Simulation summary

BEEF-vdW gives a neutral Ru vacancy in La2RuZn3 in R-3m (24-atom cell, from the pure elements) (remark: doubtful: it includes the strain energy of another functional's geometry) a formation energy of 1.13 eV. DFT (r2SCAN) gives Nb2TaMo2W4 in C2/m a density of states within about 0.4 eV of the Fermi level of 0.461 states/eV per atom and an energy of mixing from Nb2TaW6 and Nb2TaMo6 in the C2/m structure of -0.230 meV/atom. hybrid DFT (HSE06) predicts that BiSrBaAt(112̄0) in R3m, no. 160 (5.0-Å-thick slab) has a surface energy of 0.40 J/m². WC gives the (100) surface of Sn2GeSiO8 in Imm2 (9.7 Å film) a calculated band gap of 1.25 eV.